First-principles data

Compound	Symmetry	Theory	Result
C$_{2}$Sc$_{2}$Ta	C2/c	DFT (r2SCAN)	DOS at E$_{F}$ with SOC 0.32 per eV per atom; cohesive energy with SOC 6.88 eV atom⁻¹
Ga$_{3}$IrY$_{2}$	P6$_{3}$/mmc	DFT (r2SCAN)	DOS at E$_{F}$ with SOC 0.24 per eV per atom
Co$_{2}$TaTe$_{2}$	Pnma	r2SCAN+rVV10	DOS at E$_{F}$ with SOC 0.30 per eV per atom
CaSb$_{4}$V$_{3}$	Fmmm	DFT (r2SCAN)	DOS at E$_{F}$ with SOC 0.43 per eV per atom
IrPtScZn	Pmmm	DFT (r2SCAN)	DOS at E$_{F}$ with SOC 0.17 per eV per atom; cohesive energy with SOC 5.13 eV atom⁻¹
TaCr2Pt8	Immm	DFT (r2SCAN)	DOS at E$_{F}$ with SOC 0.47 per eV per atom; cohesive energy with SOC 5.47 eV atom⁻¹
Au$_{2}$Cu$_{9}$Ni	P$\bar{1}$	DFT (r2SCAN)	DOS at E$_{F}$ with SOC 0.28 per eV per atom
Pd5Pt6Bi	Immm	DFT (r2SCAN)	DOS at E$_{F}$ with SOC 1.27 per eV per atom